At the r2SCAN level, HgZn4Ga16Ge3As24 in P2 shows a magnetization M of 0.0 μB per atom. According to r2SCAN, trigonal Sc3In2B4 in P-3m1 has a magnetization M of 0.0 μB per atom. At the r2SCAN level, rhombohedral Ti4Mo3Co in R-3m shows a magnetization M of 0.0 μB per atom. According to r2SCANh, tetragonal Mg8PtCd7Si16P32 in P-4 has a magnetization M of 0.0 μB per atom.